Computed values

Compound & Space group & Case & Functional & Result \\
\hline
triclinic As$_3$Ru & #2 & (0 0 1) facet, slab thickness = 3.9 Å & SevenNet-l3i5 (machine-learned potential) & surface energy 0.6 J/m2 \\
tetragonal As$_2$CoLaNi & #119 & (1 0 0) facet, slab thickness = 6.1 Å & GGA-PBEsol & surface energy 1.3 J/m2 \\
orthorhombic CuMn$_3$O$_4$ & #69 & - & r²SCAN & magnetic moment 1.3 μB/atom \\
tetragonal Al$_3$Co$_2$Pd & #123 & (1 1 0) facet, slab thickness = 7.9 Å & GAM & magnetic moment 0.2 μB/atom \\
Heusler MnCo2Si & Fm-3m & Ga substituting for Si, 1 in 8 & PET-OMat-S (machine-learned potential) & substitution energy 0.6 eV \\
GdCuO2 & - & (11-20) film, about 7 Å thick (on the ordered crystal's own axes) & HISS & ionization potential 5.1 eV \\
monoclinic Pt$_4$Ta & #12 & - & HSE & density of states within about 0.4 eV of the Fermi level 0.726 states/eV per atom \\
orthorhombic CaPd$_2$Sn & #59 & (1 0 0) facet, slab thickness = 11.4 Å & LDA & work function 3.9 eV \\